Al<sub>3</sub>PSb<sub>2</sub> (space group I-4m2, tetragonal), under an applied pressure of 6 GPa by PBEsol+D3 => computed bandgap energy 0.76 eV
Ba2GeO4 (space group I4/mmm), -1% uniaxial strain along [001] by HISS => V/N 14.5 Å3/atom
ZnAlNO (space group Pmc2<sub>1</sub>, orthorhombic) by PET-MAD-S 1.6 (machine-learned potential) => average κ<sub>L</sub> at room temperature 28.09 W/mK, isotropic average of the lattice thermal conductivity tensor at room temperature in the absence of isotopic disorder 29.35 W/mK
BaSr<sub>2</sub>La intermetallic (space group P4/mmm, tetragonal) by PET-OMAD-S (machine-learned potential) (remark: doubtful: it relaxed to a cell whose proportions differ from the given one's by over 8%) => wavenumber of the lowest-lying optical phonon at the Brillouin zone centre (negative if imaginary) 52.09 1/cm
Ba<sub>2</sub>SrIn<sub>2</sub>AsP<sub>3</sub> (space group Cm, monoclinic) by HSE06 => nearest-neighbor distance averaged over As atoms 2.587 Å, nearest-neighbor distance averaged over P atoms 2.593 Å
Ba<sub>2</sub>BN<sub>2</sub>Cl (space group R-3m, rhombohedral) by SG4 => electron effective mass m* 0.43 m_e
Cd<sub>3</sub>SeTe<sub>2</sub> (space group Imm2, orthorhombic) by PET-OMAD-S+D3(BJ) (machine-learned potential) => V/N 30.9 Å3/atom
Zr<sub>2</sub>TiAu intermetallic (space group P4/mmm, tetragonal), biaxial ε<sub>∥</sub> = -1.6%, (100) plane by optB86b-vdW => average DOS within approximately ±0.2 eV of the Fermi level 0.854 states/eV per atom, mean Fermi velocity ⟨v<sub>F</sub>⟩ 2.823 10⁵ m/s
B2Cl3I3 (space group P-6) by LDA (remark: doubtful: it relaxed to a cell whose proportions differ from the given one's by over 8%) => stiffness matrix element C13 7.02 GPa, stiffness matrix element C33 11.11 GPa, stiffness matrix element C44 3.19 GPa, ν<sub>H</sub> 0.291
L12 TiPt<sub>3</sub> (space group Pm-3m, cubic) by rSCAN => E<sub>f</sub> -0.90 eV/atom
CuF<sub>3</sub> (copper trifluoride) (space group R-3c, rhombohedral) by WC (remark: without LO-TO splitting) => top zone-centre optical mode 534 1/cm
Ir<sub>2</sub>P<sub>2</sub>TeS (space group P2<sub>1</sub>, monoclinic) by HSE06 => Γ-point frequency of the computational cell's topmost phonon branch 440.2 1/cm, IrPTe–IrPS mixing energy (P213 endmembers as reference) 96.01 meV atom⁻¹